First-principles data

r2SCAN run on Cd2OS in Pnma, Cu replacing Cd (4-fold site), site fraction 1/16 finished: net spin magnetisation per cell = 1 μB, maximum atom-resolved spin moment = 0.514 μB